Q: What does r2SCAN give for Cr2AlC [R3m]?
A: The worst-axis resistivity scaling figure of merit ρ_0 × λ is 125 ×10⁻¹⁶ Ω m².

Task: estimate the r2SCAN shifted to the HSE06 gap result for NaGaGe [P63/mmc].
Answer: ordinary index n_o at 589 nm (E ⊥ c) 3.91 and index of refraction along c at a wavelength of 589 nm 1.48

Task: estimate the r2SCAN+rVV10 result for SrLa2Se3 [Immm].
Answer: mean net atomic charge of Sr from Bader analysis 1.42 e, mean net atomic charge of La from Bader analysis 1.58 e and mean net atomic charge of Se from Bader analysis -1.53 e

Q: What does r2SCAN+rVV10 give for CH4Co2O7P2 [C2/c]?
A: The electron effective mass for density of states calculations is 15 m0, the effective conduction band density of states (300 K) is 1.5e+21 cm^-3, the splitting between the lowest CB and the next like-spin CB is 0.00 eV, the m_dh* is 21 m0, the effective valence band density of states (300 K) is 2.5e+21 cm^-3 and the separation of the two highest valence bands in the VBM spin channel is 0.00 eV.

Q: What does r2SCAN give for YOF [Pbca]?
A: The stiffness coefficient c44 is 54.6 GPa, the stiffness coefficient c55 is 51.1 GPa and the stiffness coefficient c66 is 52.3 GPa.

Q: What does r2SCAN give for BaMg(CO3)2 [R-3c]?
A: The bulk-to-shear modulus ratio is 2.68, the longitudinal speed of sound is 5.52 km/s, the shear sound velocity is 2.76 km/s, the mean sound velocity v_m is 3.09 km/s, the characteristic Debye temperature Θ is 400 K and the κ_ph,min is 1.2 W/(m K).

Q: What does r2SCAN give for La9Ga4 [I4/m]?
A: The DOS at the Fermi level is 0.87 per eV per atom.

Task: estimate the r2SCAN result for Zr(HPO4)2 [I41cd].
Answer: electron effective mass for density of states calculations 1.6 m0, effective conduction band density of states (300 K) 4.9e+19 cm^-3, gap to the next-higher conduction band 0.04 eV, hole effective mass 4.6 m0, m_dh* 11 m0 and effective valence band density of states (300 K) 9e+20 cm^-3

Q: What does r2SCAN give for La2ScZn3 [P63/mmc]?
A: The unscreened free-electron (Drude) plasma energy is 3.05 eV, the unscreened plasma energy (minimum over polarisation directions) is 2.46 eV, the ħω of the lowest plasmon is 4.49 eV, the width of the transparency window above the plasmon is 0.00 eV, the −Re(ε)/Im(ε) at a wavelength of 633 nm is 0.50 and the opaque-surface solar absorptance α_sol is 32 %.

Task: estimate the HSE06 result for CsK2P2 [C2/m].
Answer: calculated band-gap energy 0.18 eV

Q: What does r2SCAN give for WRu3 [Pm-3m] (remark: metallic, and in good metals electrons carry most of the heat)?
A: The κ_el at 300 K from the Wiedemann–Franz relation is 65 W/(m K), the bulk-to-shear modulus ratio is 1.87, the longitudinal speed of sound is 6.31 km/s, the shear sound velocity is 3.53 km/s, the mean sound velocity v_m is 3.93 km/s, the characteristic Debye temperature Θ is 484 K and the κ_ph,min is 1.3 W/(m K).

Q: What does r2SCAN+rVV10 give for Ba2CeBe2As4 [C2/m]?
A: The electric field gradient (EFG) V_zz at barium nuclei is -2.92 ×10²¹ V/m², the η_Q(Ba) is 0.31, the magnitude of e²qQ/h at the Ba site is 16.7 MHz, the highest pure quadrupole resonance frequency of barium is 8.47 MHz, the electric field gradient (EFG) V_zz at beryllium nuclei is 0.074 ×10²¹ V/m² and the η_Q(Be) is 0.95.